Simulation summary

We ran HSE06 (partly with r²SCAN force constants) + T-matrix and Boltzmann transport on the Sn(C) defect in 4H-silicon carbide (polytype 4H, site C_h, defect charge q = 0, defect conc. 1E20/cm3, directional avg.) (remark: the same calculation in r2SCAN missed its lab check; from a small supercell, whose images affect the defect strongly) and found that its lattice contribution to thermal conductivity at 300 K including boundary scattering with L_b = 20 nm is 24.3 W/m·K, its lattice contribution to thermal conductivity at 300 K including boundary scattering with L_b = 100 nm is 49.5 W/m·K and its lattice contribution to thermal conductivity at 300 K including boundary scattering with L_b = 1000 nm is 78.4 W/m·K.